Computed values

Within vdW-DF2, Ru5Ir2Ni3 (P3m1, trigonal) (remark: doubtful: it includes the strain energy of another functional's geometry) is found to have a formation enthalpy of 0.18 eV per atom.
Within LDA, NiIn3 (P4_2/mnm, tetragonal) is found to have an average DOS within approximately ±0.4 eV of the Fermi level of 0.493 states/eV per atom.
La5YAg4 (P4/mmm, tetragonal) was studied in SevenNet-0 (machine-learned potential), where its atomic volume equals 29.7 A^3/atom.
Within r2SCAN+SOC, AgCu2Zn3 (P4/mmm, tetragonal) is found to have an average DOS within approximately ±0.2 eV of the Fermi level of 0.237 states/eV per atom.
Within r²SCAN, an As substitutional on Sb (AsSb) (site 4 of 6) in In5GaSb6 (Cm, monoclinic) (1 in 18) is found to have a ΔE_sub of -0.24 eV.
A Cd substitutional on Na (CdNa) in NaSc2BiO6 (R3, rhombohedral) (1 in 4) was studied in TASK, where its calculated widest gap in the density of states around EF equals 3.252 eV and its calculated highest occupied to lowest unoccupied eigenvalue gap equals 0.000 eV.
Within HSE, IrBiP (P21/c) is found to have a calculated band gap Eg of 0.41 eV.
Within r²SCAN, Mn substituting for Ti in D019 Ti3In (P63/mmc) (1 in 18) is found to have a spin polarization P close to the Fermi level of -2.59 %, a total spin magnetic moment of the cell of 2.759 μB and a largest on-site spin moment of 3.889 μB.
The (10-11) surface of La4ZnAl2 (R-3m, rhombohedral) (13.4 Å film) was studied in GGA-PBEsol, where its surface energy per unit area equals 1.03 J/m^2.
The (001) surface of ZrTiSb2 (P2_1, monoclinic) (11.0 Å film) was studied in r²SCAN, where its mean nearest-neighbour distance equals 2.846 Å, its film thickness t from the outermost nuclear positions equals 10.50 Å and its minimum distance between any two atoms equals 2.800 Å.
Within LDA, the (110) surface of Sr5N2S2 (C2/m, monoclinic) (13.4 Å film) (remark: doubtful: it includes the strain energy of another functional's geometry) is found to have a surface energy per unit area of 0.74 J/m^2.
The (001) surface of Rh8Ni (I4/mmm, tetragonal) (3.8 Å film) was studied in GGA-PBEsol, where its vacuum work function equals 5.33 eV.
Within HSE, the (100) surface of ZrCuGa (Pnma) (6.5 Å film) (remark: doubtful: it includes the strain energy of another functional's geometry) is found to have a surface energy per unit area of 2.13 J/m^2.
Sn2Cd2PbSeTe4 (Cmmm, orthorhombic) was studied in TPSS (remark: doubtful: it includes the strain energy of another functional's geometry), where its enthalpy of mixing ΔH_mix from the I4/mmm end members Sn2Pb3SeTe4 and Sn2Cd3SeTe4 equals 10.94 meV per atom.
CdPbAs2 (I-42d, tetragonal) was studied in LDA, where its calculated highest occupied to lowest unoccupied eigenvalue gap equals 0.000 eV.
Within GGA-PBEsol, a N substitutional on O (NO) (site 2 of 4) in monoclinic Ba2CoSi2O7 (1 in 28) is found to have a total spin magnetic moment of the cell of 13 μB and a largest on-site spin moment of 2.532 μB.
The (010) surface of Rb2Au2SeTe (Amm2, orthorhombic) (3.5 Å film) was studied in HSEsol (remark: doubtful: the cells may differ in a second way, such as a distortion that only some of them made, so their differences needn't come from the stated change), where its calculated band gap Eg equals 2.19 eV.
A neutral Sn-on-Hf antisite (SnHf) in HfSnS2Te2 (P-3m1, trigonal) (24-atom cell) was studied in LDA (VWN), where its average DOS within approximately ±0.4 eV of the Fermi level equals 0.270 states/eV per atom.
Al2Co2Ni2CuAg (Cmmm, orthorhombic) was studied in PBEsol+DMFT, where its largest lasting magnetic moment of any d shell in the paramagnetic regime equals 0.599 μB, its maximum equal-time d-shell moment equals 1.471 μB and its quasiparticle mass renormalization equals 1.915.
Within rVV10, AsTeS2 (P1, triclinic) is found to have a Hill-averaged shear modulus GH of 5.00 GPa, an aggregate Young's modulus Y (VRH) of 13.19 GPa and a Poisson's ratio (Voigt–Reuss–Hill average) of 0.319.
Within GGA-PBEsol, a neutral Sn vacancy (VSn) (site 1 of 3) in Ba2Pd3AuSn4 (P-4m2, tetragonal) (30-atom cell) is found to have an average DOS within approximately ±0.4 eV of the Fermi level of 0.571 states/eV per atom.
A Zn substitutional on Ge (ZnGe) in LaRh6Ge3As (P-6m2, hexagonal) (1 in 9) was studied in GGA-PBEsol, where its average DOS within approximately ±0.4 eV of the Fermi level equals 0.408 states/eV per atom.
Within HSE, an Al substitutional on Ge (AlGe) in Sr2NiGe (R3m, rhombohedral) (1 in 7) is found to have a ΔE_sub of 0.89 eV.
A neutral Co vacancy (10-fold site) in CaCo6Sb4 (P-6m2) (33-atom cell, from the pure elements) was studied in SCAN+rVV10 (remark: doubtful: it includes the strain energy of another functional's geometry), where its defect formation energy equals -0.61 eV.
Within r2SCAN+D3(BJ)-ATM+SOC, a neutral La vacancy (VLa) (site 1 of 3) in La5Y3S8 (R-3m, rhombohedral) (32-atom cell, from the pure elements) (remark: doubtful: it includes the strain energy of another functional's geometry) is found to have a defect formation energy of 2.44 eV.
Within GGA-PBEsol, the (100) surface of La6RuTe5 (C2/m, monoclinic) (11.0 Å film) is found to have an average DOS within approximately ±0.2 eV of the Fermi level of 0.892 states/eV per atom.
The (110) surface of AgInHfS3 (Cmcm, orthorhombic) (7.0 Å film) was studied in BLYP (remark: doubtful: it includes the strain energy of another functional's geometry), where its surface energy per unit area equals 0.27 J/m^2.
LaScAl4 (F-43m) was studied in r²SCAN, where its average DOS within approximately ±0.4 eV of the Fermi level equals 0.563 states/eV per atom.
Within r²SCAN, an Os substitutional on Fe (OsFe) (6-fold site) in Fe3O4 (I4_1/amd, tetragonal) (1 in 12) is found to have an a-axis lattice constant of 5.987 Å, a unit cell dimension c of 8.463 Å, an average distance from the impurity site to the 6 nearest atoms of 2.049 Å and a change in average atomic volume of 0.507 %.
Within M11, Ba2Sr2PbGeS8 (Pm) is found to have a calculated band gap Eg of 6.74 eV.
MgAuAg3 (Cmcm) was studied in r²SCAN, where its atomic volume equals 17.3 A^3/atom.
A neutral Rb-on-K antisite defect in ordered Rb₀.₅K₀.₅SnBi (No. 156) (24 atoms per supercell) was studied in r²SCAN, where its average outward displacement of the defect's nearest neighbors equals 0.037 Å and its largest displacement of a host atom equals 0.088 Å.